## TlY(SO4)2 (P-3m1)
r2SCAN results
electrons per atom (filled shells, Tl 6s): 2.0
band centre from the valence band top (filled shells, Tl 6s): -1.77 eV
electrons per atom (filled shells, Tl 6p): 0.4
band centre from the valence band top (filled shells, Tl 6p): -3.06 eV
electrons per atom (filled shells, Y 4d): 1.2
band centre from the valence band top (filled shells, Y 4d): -4.19 eV

## VMo4Si3 (I4/mcm)
r2SCAN results
mean Bader basin volume (V): 10.1 Å³
mean Bader basin volume (Mo): 14.6 Å³
mean Bader basin volume (Si): 14.2 Å³

## HfNiZn2 (Cmcm, orthorhombic)
r2SCAN results
plasma frequency: 4.38 eV
rms Fermi velocity: 4.64 ×10⁵ m/s
resistivity times mean free path: 12.6 ×10⁻¹⁶ Ω m²
lowest plasma frequency: 4.15 eV
highest plasma frequency: 4.59 eV
resistivity times mean free path along best axis: 11.9 ×10⁻¹⁶ Ω m²

## Hf2ZrIrAu2Ga3 (Amm2, orthorhombic)
r2SCAN results
interband ε2 (3 eV): 15
interband ε2 (5 eV): 12